1. Pu2Rh2In (P4/mbm): GGA-PBEsol net magnetization 1.96 μ_B/atom
2. orthorhombic AlMg₂ (Pnma, orthorhombic): OFR2 atomic volume 20.0 Å³ per atom